BeS2O7 in P-421m was studied in r2SCAN+rVV10, where its theoretical band gap equals 6.61 eV.

Within HSE06, Ba3Mn2O8 in R-3m is found to have a theoretical band gap of 3.51 eV.